First-principles data

- monoclinic Mg3SSeTe (Cm): GGA-PBEsol cell volume per atom 27 Å^3/atom
- TlGa3Al2P6 (P3m1): HISS theoretical bandgap energy 1.6 eV